With one-shot HSE06 on r2SCAN+rVV10 orbitals and geometries, we obtain for a free-standing (111) slab of cubic (Fm-3m) HfO₂ with 5 cation layers (bare, held to its symmetry) (remark: not checked against measurements) an energy of the crystal that it was cut from relative to the bulk monoclinic (P21/c) phase of 238.1 meV per cation.
With r2SCAN on r2SCAN+rVV10 geometries, we obtain for a free-standing ZrO₂ slab (parent phase: tetragonal P42/nmc, orientation: (110), cation layers: 6) (indexed on a 3.6 × 3.6 × 5.2 Å cell, with 1 × (O replaced by NH) on each face per 26 Å² cell) (remark: not checked against measurements) an energy of the crystal that it was cut from relative to the bulk monoclinic (P21/c) phase of 79.8 meV per cation.
With LDA on r2SCAN+rVV10 geometries, we obtain for a free-standing (111) slab of polar orthorhombic (Pca21) Hf₀.₅Zr₀.₅O₂ with 5 cation layers (polar axis c, Hf and Zr in alternate planes, with 4 H2O taken up on each face per 45 Å² cell) (remark: not checked against measurements) an energy of the crystal that it was cut from relative to the bulk monoclinic (P21/c) phase of 43.3 meV per cation.